First-principles data

DFT-PBEsol gives RbInAsH (No. 156) a formation energy from the elements of -0.32 eV atom⁻¹.